Simulation summary

- Sc3Pt2In3 (P-62m): r2SCAN+rVV10 degree of elongation of the equilibrium particle shape 1, flatness of the equilibrium crystal shape 1.05, largest {hkl} Wulff area fraction 51 %, Wulff-averaged surface energy 1.493 J m⁻², nanoparticle formation energy (size 5 nm) -0.723 eV per atom, equilibrium morphology sphericity 0.95
- CoNb3Se8 (P2/m): r2SCAN+rVV10 magnetic moment per atom 0.08 μ_B/atom